Calculated properties

ZnCoSb [F-43m, #216]
functional: r²SCAN
electronic DOS at the Fermi energy: 0.68 per eV per atom

ScNdSi [I4/mmm, #139]
functional: r²SCAN
average volume per atom: 24.5 A^3/atom

PtSi [P6₃/mmc, #194]
functional: r²SCAN
interband part of Im ε(ω) at a photon energy of 0.5 eV: 11
interband part of Im ε(ω) at a photon energy of 0.75 eV: 12
interband part of Im ε(ω) at a photon energy of 1 eV: 12
interband part of Im ε(ω) at a photon energy of 1.25 eV: 12
interband part of Im ε(ω) at a photon energy of 1.5 eV: 12
interband part of Im ε(ω) at a photon energy of 2 eV: 15

HTeO3 [Pna21]
functional: r2SCAN+rVV10 shifted to the HSE06 gap
direct absorption edge (α = 1 μm⁻¹): 3.99 eV
computed energy difference ΔE (absorption onset minus band gap): 0.03 eV
direct absorption edge (α = 10 μm⁻¹): 4.19 eV
absorption coefficient at 589 nm from direct transitions: 0.00 per μm
photovoltaic efficiency limit of a 0.5 μm film from direct optical transitions: 0.0 %

HfCu5Al7 [Imm2]
functional: r²SCAN
Cu–Al nearest-neighbor distance: 2.46 Å
distance between nearest copper atoms: 2.50 Å
Hf–Al nearest-neighbor distance: 2.93 Å

AuPd₆Rh [P4/mmm, #123]
functional: r²SCAN
Rh-4d N(E_F) per eV per Rh atom: 1.40
Pd-4d N(E_F) per eV per Pd atom: 1.00
Au-5d N(E_F) per eV per Au atom: 0.32

Sc₂O₂IBr [C2/m, #12]
functional: r2SCAN+rVV10
average volume per atom: 20.9 A^3/atom

Na₂SbAsTe₄ [P2/m, #10]
functional: HSE06
computed band gap E_g: 0.86 eV